Simulation summary

optPBE-vdW run on ZrNb2SiC4 in R3m, rhombohedral finished: atomic volume = 11 Å³/atom
MS-B86bl run on KAt in F-43m, cubic finished: atomic volume = 74 Å³/atom
r2SCAN run on ZrTaHf6 in Amm2, orthorhombic finished: atomic volume = 22 Å³/atom
LAK run on CsKInBi in R3m finished: atomic volume = 47 Å³/atom